Computed values

DFT-r2SCAN run on Co4PdS5 in I-4 finished: volume per atom = 17.7 Å³/atom
DFT-r2SCAN run on Co5Ir2Ga in Cmmm finished: max. atomic moment = 2.18 μB, Js = 1.28 T, Fermi-level spin polarization magnitude = 61 %, energy gain of the FM state over the most stable alternative spin configuration = 91 meV per magnetic atom